DFT results

VF3 (Pnma), (001) surface, 7.8 Å film by r²SCAN+rVV10 → work function φ 6.43 eV
Ta₅Cr (Cmmm), (100) slab, 9.2 Å thick film by r²SCAN+rVV10 → density of electronic states g(E) within roughly 0.2 eV on either side of the Fermi level 1.126 states/eV per atom